Simulation summary

Pd8Au7In3 (Cmmm) by vdW-DF-cx -> energy of formation -0.32 eV per atom